First-principles data

| crystal | space group | system | functional | electron affinity χ [eV] |
|---|---|---|---|---|
| CSi$_3$ (11-20) surface | R3m | 3.4 Å thick film | GGA-PBE | 4.23 |